Computed values

Q: What does Boltzmann equation in PET-MAD, on a structure that the potential relaxed and DFT didn't give for Cs2Cd2Te3 (C2/c) (temperature: 300)?
A: The proportion of lattice thermal conductivity due to interband phonon tunnelling at room temperature (Boltzmann transport, machine-learned interatomic potential) is 34.00 %, the fractional four-phonon scattering rate Γ_4/Γ_tot of heat-carrying phonons at room temperature from the Boltzmann transport equation (BTE) using an ML interatomic potential is 13.0 %, the phonon mean-free-path at a normalised accumulated thermal conductivity of 0.5 at room temperature (Peierls–Boltzmann equation, ML interatomic potential) is 11.0 nm, the a-axis lattice thermal conductivity at room temperature (BTE, machine-learned potential) is 0.31 W/(m K), the bb component of the lattice thermal conductivity tensor at room temperature (BTE with MLIP force constants) is 0.44 W/(m K) and the c-axis lattice thermal conductivity at room temperature from the Boltzmann transport equation with a machine-learned potential is 0.34 W/(m K).